Simulation summary

Compound & Space group & Case & Theory & Remark & Result & measured \\
\hline
CsCuAu$_2$S$_2$ & Cmcm & - & DD-r2SCANH with spin-orbit coupling & - & calculated band gap 3.31 eV & - \\
Ta$_2$Cu$_3$Ga & P6$_3$/mmc & - & GGA-PBE & - & net spin moment 0.00 μ_B/atom & - \\
beryllium aluminium oxide & Fd$\bar{3}$m & - & HSE & - & net spin moment 0.00 μ_B/atom & - \\
UOsIrSi2 & P4/nmm & - & r²SCAN & - & highest magnetic moment on any atom 2.19 Bohr magnetons; magnetization 0.00 T; absolute spin polarisation at the Fermi level 0.0 %; lowest energy among non-FM spin configurations, referenced to FM -39 meV per magnetic atom & - \\
Sr$_3$Ca$_4$Al$_7$ & R$\bar{3}$m & - & r²SCAN & - & net spin moment 0.00 μ_B/atom & - \\
PTe$_3$ & P321 & without spin polarization & r2SCAN+rVV10 & - & cell volume per atom 40.9 Å3/atom & - \\
GdBiO3 & P3m1 & - & r²SCAN & - & cell volume per atom 14.9 Å3/atom & - \\
TaMo4Sn4 & I4/m & - & r²SCAN & - & formation energy from the elements 0.13 eV atom⁻¹ & - \\
ThAg2P2 & P-3m1 & - & HSE & - & calculated minimum direct band gap 1.80 eV & - \\
Ba$_2$CuO$_2$(CO$_3$) & I$\bar{4}$2m & - & r²SCAN & - & cell volume per atom 14.2 Å3/atom & - \\
RbFe(SeO$_4$)$_2$ & P321 & - & r2SCAN+U & - & ρ$_{calc}$ 3.66 g/cm3 & - \\
LiSc$_3$Ni$_2$Sb$_3$ & Imm2 & - & r²SCAN & - & net spin moment 0.00 μ_B/atom & - \\
RbLiCd$_3$S$_4$ & R3m & - & HSE & - & calculated band gap 2.36 eV & - \\
Y2O2Te & I4/mmm & - & HSE & - & calculated band gap 1.65 eV & - \\
BaNd2ZnS5 & I4/mcm & - & r2SCANh & 4f levels left out & calculated minimum direct band gap 2.12 eV & - \\
CsHg$_4$P$_3$ & P4/mmm & - & r2SCAN+rVV10 & - & calculated band gap 0.00 eV & - \\
TaTeI$_3$ & C2/m & - & r2SCAN+D4 & - & highest magnetic moment on any atom 0.06 Bohr magnetons; magnetization 0.00 T; absolute spin polarisation at the Fermi level 19 %; lowest energy among non-FM spin configurations, referenced to FM 1 meV per magnetic atom & - \\
iridium(VI) oxide & Pnma & - & r2SCAN+rVV10 & - & ρ$_{calc}$ 9.39 g/cm3; formation energy with respect to competing phases 136 meV atom⁻¹; cohesive energy per atom 4.66 eV atom⁻¹; DOS(E$_F$) 0.52 per eV per atom & - \\
MgB$_2$C$_2$ & Pnnm & - & r²SCAN & - & ρ$_{calc}$ 2.53 g/cm3; formation energy with respect to competing phases -113 meV atom⁻¹; cohesive energy per atom 6.09 eV atom⁻¹ & - \\
strontium monoxide & P6$_3$/mmc & - & r²SCAN & - & formation energy from the elements -2.88 eV atom⁻¹ & SrO (Fm-3m): formation enthalpy = -589.9 kJ/mol (298 K) \\
BiTh2ON & Cmme & - & r2SCANh & - & cell volume per atom 21.7 Å3/atom & - \\
Mn3P2 & P42/mcm & - & r2SCAN+rVV10 & - & calculated minimum direct band gap 0.64 eV & - \\
Gd$_2$NCl$_2$ & P3m1 & - & r2SCAN+rVV10 & - & cell volume per atom 21.2 Å3/atom & - \\
K$_4$CdBi$_2$ & R$\bar{3}$m & - & r2SCAN+rVV10 & - & net spin moment 0.00 μ_B/atom & - \\
Ba2InTaO6 & Fm-3m & - & GW (G0W0 from r2SCAN) & - & calculated band gap 6.38 eV & - \\
Na3CrO4 & I-42m & double counting: following, kelvin: 600 & PBEsol+DMFT at 600 K, paramagnetic & - & DMFT band gap in the paramagnetic phase 0.0 eV; effective mass enhancement from dynamical mean-field theory 2.1; Sommerfeld coefficient γ per formula unit from DMFT 62.1 mJ/(mol K²); largest long-lived local moment along one axis in paramagnetic DMFT 0.9 Bohr magnetons; largest instantaneous local magnetic moment along one axis from DMFT 1.77 Bohr magnetons & - \\
RbZr$_2$N$_3$ & I4/mmm & - & GGA-PBE & - & cell volume per atom 16.2 Å3/atom & - \\
NiB & Cmcm & - & r2SCAN+rVV10 & - & ρ$_{calc}$ 7.35 g/cm3; formation energy with respect to competing phases 1 meV atom⁻¹; cohesive energy per atom 5.86 eV atom⁻¹; DOS(E$_F$) 0.26 per eV per atom & density = 7.13 g/cm³ (CrB type) \\
AgYF$_4$ & I4/mcm & - & r²SCAN & - & cell volume per atom 14.4 Å3/atom & - \\
CeNiP & P63/mmc & - & r²SCAN & - & calculated band gap 0.00 eV & - \\
Tl2AgSbSe3 & P213 & - & r2SCAN+rVV10 & - & rigidity modulus 7 GPa; E 20 GPa & - \\
Cs$_3$Cu$_8$Se$_6$ & C2/m & - & GGA-PBE & - & formation energy from the elements -0.46 eV atom⁻¹ & - \\